{"compound": "(10-11)-oriented AlTi3N2 surface", "space_group": "P6_3/mmc, hexagonal", "method": "r2SCAN", "specific surface energy [J/m²]": 1.98}
{"compound": "Li12Ag6In", "space_group": "R-3", "system": "(3-1-21) surface", "method": "r2SCAN", "specific surface energy [J/m²]": 0.71}
{"compound": "(010)-oriented Sb2N5F11 surface", "space_group": "C2/c, monoclinic", "method": "r2SCAN+rVV10", "specific surface energy [J/m²]": 0.17}
{"compound": "(101)-oriented MgHg3Te4 surface", "space_group": "I-42m, tetragonal", "method": "r2SCAN+rVV10", "remark": "perhaps lowered by a distortion", "specific surface energy [J/m²]": 0.34}